## diamond cubic Si (Fd-3m, #227), Ag(Si) defect, charge 0, spin 1/2, about Cs symmetry, nucleus: Si with 4 Si at 2.35 to 2.36 Å, 6.71 Å from the atom with the most spin, mean of 2 alike
HSE06 hybrid DFT results
remark: not the lowest state that a search found; not HSE06's ground state; may be spin-contaminated; sensitive to the k-mesh; rough, as it's sensitive to the k-mesh; the isotropic part lacks core polarization
isotropic part of the ²⁹Si hyperfine tensor: -20.0 MHz
b(²⁹Si) (A∥ = a + 2b): -4.03 MHz

## low quartz (SiO₂), P(O) defect, charge +1, spin 1, about C1 symmetry, nucleus: Si with 3 O at 1.58 to 1.60 Å and 1 P at 2.21 Å, 2.21 Å from the atom with the most spin
DD-PBE0 on HSE06 geometries results
remark: the ground state is unsure; the isotropic part lacks core polarization
isotropic part of the ²⁹Si hyperfine tensor: -5.62 MHz
b(²⁹Si) (A∥ = a + 2b): -2.07 MHz

## beta-Si3N4 (P63/m), Cr on Si's site, charge +1, spin 1/2, about Cs symmetry, nucleus: Si with 4 N at 1.72 to 1.76 Å, 2.96 Å from the atom with the most spin, mean of 2 alike
DD-PBE0 on HSE06 geometries results
remark: the isotropic part lacks core polarization
isotropic part of the ²⁹Si hyperfine tensor: -19.0 MHz
b(²⁹Si) (A∥ = a + 2b): -1.81 MHz

## 4H-SiC, Vac(C)-B(Si), 4H polytype, charge 0, spin 1/2, on the hexagonal site of C and the quasi-cubic site of Si, about Cs symmetry, nucleus: Si with 3 C at 1.88 to 1.93 Å, 3.11 Å from the atom with the most spin, mean of 2 alike
PBEsol on HSE06 geometries results
remark: the isotropic part lacks core polarization
isotropic part of the ²⁹Si hyperfine tensor: -52.4 MHz
b(²⁹Si) (A∥ = a + 2b): -7.92 MHz

## zinc-blende SiGe (F-43m, #216), Hᵢ-Vac(Si), an ordered alloy, charge -1, spin 1, about C3v symmetry, nucleus: Si with 4 Ge at 2.40 to 2.41 Å, 6.19 Å from the atom with the most spin, mean of 6 alike
HSE06 hybrid DFT results
remark: the isotropic part lacks core polarization
isotropic part of the ²⁹Si hyperfine tensor: -4.93 MHz
b(²⁹Si) (A∥ = a + 2b): -1.11 MHz

## Si₂N₂O (Cmc2₁, #36), Vac(Si) defect, charge -3, spin 1/2, about C1 symmetry, nucleus: Si with 2 O at 1.67 Å and 2 N at 1.67 to 1.74 Å, part of the defect, 1.67 Å from the atom with the most spin
r2SCAN on HSE06 geometries results
remark: the isotropic part lacks core polarization
isotropic part of the ²⁹Si hyperfine tensor: 29.1 MHz
b(²⁹Si) (A∥ = a + 2b): -2.20 MHz

## monoclinic ZrO₂ (P2₁/c, #14), Si(Zr) defect, charge -1, spin 1/2, about C1 symmetry, nucleus: Si with 3 O at 1.66 to 1.69 Å, part of the defect and with the most spin
r2SCAN on HSE06 geometries results
remark: the isotropic part lacks core polarization
isotropic part of the ²⁹Si hyperfine tensor: -1626 MHz
b(²⁹Si) (A∥ = a + 2b): -59.4 MHz